Computed values

The reaction GaCl3(g) + H* → GaCl2* + HCl(g) (exchange with a surface group; the two bonds swap partners) at a surface Si atom on (111) face of silicon capped with hydrogen atoms (1.15 nm² supercell) was studied in ωB97M-V//r2SCAN+rVV10 with a CCSD(T) cluster correction (remark: not checked against measurements), where its adsorption energy prior to reaction, negative for binding equals -0.55 eV, its reaction energy ΔE, separated reactants → separated products equals 0.18 eV, its E_rxn with the gaseous product still adsorbed, relative to the separated reactants equals -0.07 eV and its E_des of the gaseous product equals 0.25 eV.
The ligand transfer O* + SOCl2 → O-SOCl* + Cl*, which hands Cl to a top Cu atom (originally bonded to 1 O) on clean Cu2O(111) surface (1.24 nm² supercell) was studied in RPBE//r2SCAN+rVV10 (remark: not checked against measurements), where its pre-reaction adsorption energy, negative for a bound state equals 0.03 eV and its ΔE_rxn (separated reactants → product) equals -1.46 eV.
The reaction H2 → H* + H* (dissociative adsorption) on bare Cu(111) (0.88 nm² cell) was studied in rev-vdW-DF2//r2SCAN+rVV10 (remark: not checked against measurements), where its adsorption energy prior to reaction, negative for binding equals -0.03 eV, its reaction energy ΔE, separated reactants → product equals -0.05 eV and its reaction energy relative to the separated reactants, product at the best site found equals -0.42 eV.
The reaction SiH3CH3(g) → SiH2CH3* + H* (dissociative adsorption; SiH2CH3 goes to the Si atom and H to the Ga atom) at the two atoms of one dimer (bare Si and bare Ga) on 2×1 reconstruction of the clean Si(001) surface (2.36 nm² supercell) was studied in r2SCAN+rVV10 (remark: not checked against measurements), where its adsorption energy prior to reaction, negative for binding equals -0.54 eV and its reaction energy ΔE, separated reactants → product equals -1.36 eV.
The etch step *Zr + *OH + HF(g) → *Zr-F + H2O(g) (HF turning OH into H2O; once the site has reacted with 1 HF) on m-ZrO2(-111), clean surface (1.33 nm² supercell) was studied in RPBE//r2SCAN+rVV10 (remark: not checked against measurements; other bonds change too), where its pre-reaction adsorption energy, negative for a bound state equals -0.19 eV.
Within ωB97M-V//r2SCAN+rVV10, the reaction O-H* + Cu(acac)2 → O-Cu(acac)* + Hacac (first ligand exchange) on OH-terminated α-cristobalite SiO2(101), 4.9 single SiOH/nm² (1.63 nm² supercell) (remark: not checked against measurements) is found to have an adsorption energy prior to reaction, negative for binding of -1.44 eV, a reaction energy ΔE, separated reactants → separated products of 0.11 eV, an energy of reaction from isolated reactants to isolated products, at the best site identified of 0.05 eV, an E_rxn with the gaseous product still adsorbed, relative to the separated reactants of -1.11 eV and an E_des of the gaseous product of 1.22 eV.
The reaction N-H* + SiMe2(NMe2)2 → N-SiMe2(NMe2)* + HNMe2 (first ligand exchange) on (0001) surface of β-Si3N4 covered by 6.0 NH2 and 6.0 NH per nm² (1.50 nm² supercell) was studied in HSE06-D3(BJ)//r2SCAN+rVV10 (remark: not checked against measurements), where its adsorption energy prior to reaction, negative for binding equals -0.66 eV, its reaction energy ΔE, separated reactants → separated products equals -0.52 eV, its energy of reaction from isolated reactants to isolated products, at the best site identified equals -0.58 eV, its E_rxn with the gaseous product still adsorbed, relative to the separated reactants equals -0.87 eV and its E_des of the gaseous product equals 0.35 eV.
The reaction Ge2H6(g) → GeH3* + GeH3* (dissociative adsorption; the two halves go to facing atoms of two dimer rows) at whichever two nearby dimer atoms give the lowest path (bare Ge and bare Ge) on 2×1 reconstruction of the clean Ge(001) surface (2.56 nm² supercell) was studied in r2SCAN+rVV10 (remark: not checked against measurements), where its adsorption energy prior to reaction, negative for binding equals -0.61 eV, its reaction energy ΔE, separated reactants → product equals -1.55 eV and its reaction energy relative to the separated reactants, product at the best site found equals -1.97 eV.
Within ωB97M-V//r2SCAN+rVV10, the reaction O-H* + RuCp2 → O-Ru(C5H5)* + CpH (first ligand exchange) on hydroxylated HfO2 (monoclinic) (-111), 2.3 terminal + 2.3 bridging OH/nm^2 (1.31 nm² supercell) (remark: not checked against measurements; the reference surface relaxed to a lower form) is found to have an adsorption energy prior to reaction, negative for binding of -0.84 eV, a reaction energy ΔE, separated reactants → separated products of 2.26 eV, an energy of reaction from isolated reactants to isolated products, at the best site identified of 0.84 eV, an E_rxn with the gaseous product still adsorbed, relative to the separated reactants of 0.81 eV and an E_des of the gaseous product of 1.45 eV.
Within RPBE//r2SCAN+rVV10, the reaction MoCl5 → MoCl4* + Cl* (dissociative adsorption) on monolayer h-BN (cell area 1.35 nm²) (remark: not checked against measurements) is found to have an adsorption energy prior to reaction (negative values indicate binding) of 0.41 eV.
The reaction GeH4(g) → GeH3* + H* (dissociative adsorption) at the two atoms of one dimer (bare Si and bare Si) on clean Si(001)-2×1, with one Ge atom just under the site (2.36 nm² cell) was studied in rev-vdW-DF2//r2SCAN+rVV10 (remark: not checked against measurements), where its adsorption energy prior to reaction, negative for binding equals -0.41 eV and its reaction energy ΔE, separated reactants → product equals -2.18 eV.
The reaction SiHCl3(g) → SiHCl2* + Cl* (dissociative adsorption) at the two atoms of one dimer (bare Ge and bare Ge) on H-precovered Si0.75Ge0.25(001)-(2×1), reaction site excepted, under −1.0% epitaxial strain to match Si (2.36 nm² supercell) was studied in HSE06-D3(BJ)//r2SCAN+rVV10 with a ωB97M-V cluster correction (remark: not checked against measurements; one random arrangement of the alloy), where its adsorption energy prior to reaction, negative for binding equals -0.54 eV and its reaction energy ΔE, separated reactants → product equals -1.83 eV.
Within rev-vdW-DF2//r2SCAN+rVV10, the reaction O-H* + SiMe3(OMe) → O-SiMe3* + MeOH (first ligand exchange) on hydroxyl-covered α-Al2O3(0001) surface bearing 15.3 bridging OH groups nm⁻² (1.37 nm² supercell) (remark: not checked against measurements) is found to have an adsorption energy prior to reaction, negative for binding of -0.65 eV, a reaction energy ΔE, separated reactants → separated products of 1.50 eV, an energy of reaction from isolated reactants to isolated products, at the best site identified of 0.02 eV, an E_rxn with the gaseous product still adsorbed, relative to the separated reactants of 0.84 eV and an E_des of the gaseous product of 0.66 eV.
The reaction GaCl3(g) + H* → GaCl2* + HCl(g) (exchange with a surface group; the molecule's Cl atom bonds to the surface group's H atom, and the rest of the molecule stays on the surface) at a surface Al atom on hydrogen-terminated AlN(0001) surface (H on 3 of every 4 surface atoms, 1.00 nm² slab cell) was studied in RPBE//r2SCAN+rVV10 (remark: not checked against measurements), where its adsorption energy prior to reaction, negative for binding equals -1.04 eV.
Within RPBE//r2SCAN+rVV10, the etch step F2(g) → F (on 1 In and 1 O) + F (on 2 In) (F2 breaking its F-F bond) on bare (111) surface of cubic bixbyite In2O3 (cell area 1.78 nm²) (remark: not checked against measurements) is found to have a pre-reaction adsorption energy (negative = favorable) of -0.19 eV and a ΔE (separated reactants → product) of -2.19 eV.
Within rev-vdW-DF2//r2SCAN+rVV10, the ligand transfer F* + SiCl2(CH3)2 → Cl* + SiFCl(CH3)2, which hands Cl to a top Al atom (originally bonded to 4 F and 2 O) on amorphous AlOF (1.39 nm² cell) (remark: not checked against measurements; one site of one small amorphous model; the starting site has a lower form) is found to have a pre-reaction adsorption energy, negative for a bound state of -0.70 eV, an overall reaction energy, separated reactants to separated products of -0.10 eV, an energy change from the separated reactants to the products as adsorbed, desorption not included of -1.08 eV and a desorption energy (E_des) of the gas-phase product of 0.97 eV.
The etch step (*C)3SiH + HCl(g) → (*C)3SiCl + H2(g) (HCl replacing H) on H-covered 4H-SiC(0001) with one adatom bound to each topmost Si (cell area 0.98 nm²) was studied in RPBE//r2SCAN+rVV10 (remark: not checked against measurements; on the hexagonally stacked one of this polytype's two terraces), where its pre-reaction adsorption energy (negative = favorable) equals 0.03 eV, its overall reaction energy (isolated reactants to isolated products) equals -0.61 eV, its energy of reaction from infinitely separated reactants to surface-bound products prior to desorption equals -0.61 eV and its desorption energy of the gas-phase product equals 0.00 eV.
The ligand transfer F* + HCOOH → HCOO* + HF, which hands HCOO to a top Ga atom (originally bonded to 3 F and 2 O) on β-Ga2O3(010) slab with a fluorinated surface holding 11.6 F per nm² (1.37 nm² supercell) was studied in RPBE//r2SCAN+rVV10 (remark: not checked against measurements; the surface is metastable, as it has a lower form), where its pre-reaction adsorption energy, negative for a bound state equals -0.64 eV, its energy change from the separated reactants to the products as adsorbed, desorption not included equals -0.48 eV and its reaction energy ΔE = E(separated products) − E(separated reactants), lowest-energy surface structure found equals -0.48 eV.
The reaction AlCl3(g) + NH2* → NH(AlCl2)* + HCl(g) (exchange with a surface group; the two bonds swap partners) at a surface Ga atom on otherwise clean GaN(10-10) (a neighbouring N bears H, 1.32 nm² cell) was studied in ωB97M-V//r2SCAN+rVV10 (remark: not checked against measurements), where its adsorption energy prior to reaction, negative for binding equals -3.14 eV and its reaction energy ΔE, separated reactants → separated products equals -1.43 eV.